glassy InGaZnO<sub>4</sub>, O atom (bonded to 2 In and 2 Zn; 3.88 Å from the defect) at interstitial H (charge +1; as a hydroxyl; nearest metals In at 2.6 Å, In at 2.6 Å, In at 2.8 Å, Ga at 3.3 Å and In at 3.3 Å) by r²SCAN (remark: such values missed their lab check; a learned potential made the glass; the sign means little, as η is near 1) -> quadrupole coupling C_Q of ¹⁷O 3.66 MHz, field-gradient asymmetry η 0.94